Simulation summary

bare β-Ga2O3(010), ordered monolayer of the amine C12H27N (R-NH2 → RNH2*, R = dodecyl) by optB88-vdW on rev-vdW-DF2 geometries (remark: this kind of calculation missed its lab check; at one density or more, includes a rearrangement of the surface) → packing density with the lowest energy per molecule (out of 1.46, 2.91 and 4.37) 1.46 molecules/nm²
bare Ta(110) surface, ordered monolayer of the carboxylic acid C7H6O2 (R-COOH → RCOO* + ½ H2, R = phenyl) by r²SCAN+rVV10 on rev-vdW-DF2 geometries (remark: this kind of calculation missed its lab check; at one density or more, a carboxylate has bent over, and binds through its carbon too) → packing density with the lowest energy per molecule (out of 3.72, 4.35 and 5.21) 3.72 molecules/nm²
bare Au(111) surface, ordered monolayer of the phosphonic acid C11H25O3P (R-PO(OH)2 → RPO3H* + ½ H2, R = undecyl) by rev-vdW-DF2 (remark: this kind of calculation missed its lab check; without the herringbone reconstruction) → packing density with the lowest energy per molecule (out of 3.43, 3.92 and 4.58) 4.58 molecules/nm²
bare TiN(100), ordered monolayer of the thiol C12H23F3S (R-SH → RS* + ½ H2, R = 12,12,12-trifluorododecyl) by rev-vdW-DF2 (remark: this kind of calculation missed its lab check) → packing density with the lowest energy per molecule (out of 3.2, 3.74 and 4.48) 4.48 molecules/nm²
Si(110) with every atop Si site capped by one H atom, ordered monolayer of the alkene C8H8 (Si-H* + R-CH=CH2 → Si-CH2CH2R*, R = phenyl) by BEEF-vdW on rev-vdW-DF2 geometries (remark: this kind of calculation missed its lab check) → packing density with the lowest energy per molecule (out of 3.19 and 4.79) 3.19 molecules/nm²
bare Pt(111), ordered monolayer of the phosphonic acid C11H25O3P (R-PO(OH)2 → RPO3H* + ½ H2, R = undecyl) by optB88-vdW on rev-vdW-DF2 geometries (remark: this kind of calculation missed its lab check; at one density or more, includes a rearrangement of the surface) → packing density with the lowest energy per molecule (out of 3.75, 4.28 and 5) 3.75 molecules/nm²
bare RuAl(110) surface, ordered monolayer of the carboxylic acid C7H6O2 (R-COOH → RCOO* + ½ H2, R = phenyl) by optB88-vdW on rev-vdW-DF2 geometries (remark: this kind of calculation missed its lab check; r2SCAN+rVV10's magnetism here may be an artefact; at one density or more, a carboxylate has bent over, and binds through its carbon too; at one density or more, a ring has leant over, and binds through its carbons) → packing density with the lowest energy per molecule (out of 3.19 and 3.99) 3.99 molecules/nm²
silanol-terminated alpha-quartz SiO2(0001) (9.7 OH nm⁻², all geminal), ordered monolayer of the aminosilane C10H16F9NSi (O-H* + R-SiMe2(NMe2) → O-SiMe2R* + HNMe2, R = 1H,1H,2H,2H-perfluorohexyl) by BEEF-vdW on rev-vdW-DF2 geometries (remark: this kind of calculation missed its lab check) → packing density with the lowest energy per molecule (out of 1.95, 2.44 and 3.25) 1.95 molecules/nm²
bare Ni(111) surface, ordered monolayer of the alkyne C12H5F17 (R-C≡CH → RCC* + ½ H2, R = 1H,1H,2H,2H-perfluorodecyl) by r²SCAN+rVV10 on rev-vdW-DF2 geometries (remark: this kind of calculation missed its lab check) → packing density with the lowest energy per molecule (out of 2.4, 2.75 and 3.21) 3.21 molecules/nm²
bare Al(111) surface, ordered monolayer of the carboxylic acid C13H23F3O2 (R-COOH → RCOO* + ½ H2, R = 12,12,12-trifluorododecyl) by rev-vdW-DF2 (remark: this kind of calculation missed its lab check) → packing density with the lowest energy per molecule (out of 3.63, 4.15 and 4.84) 3.63 molecules/nm²
unpassivated (110) face of rutile-structured TiO2, ordered monolayer of the carboxylic acid C7HF5O2 (R-COOH → RCOO* + H*, R = pentafluorophenyl, H* on a surface anion) by BEEF-vdW on rev-vdW-DF2 geometries (remark: this kind of calculation missed its lab check; sensitive to the slab's thickness) → packing density with the lowest energy per molecule (out of 2.09, 2.61 and 3.49) 2.09 molecules/nm²
bare W(110), ordered monolayer of the sulfonic acid C18H38O3S (R-SO3H → RSO3* + ½ H2, R = octadecyl) by rev-vdW-DF2 (remark: this kind of calculation missed its lab check) → packing density with the lowest energy per molecule (out of 3.54, 4.04 and 4.72) 4.72 molecules/nm²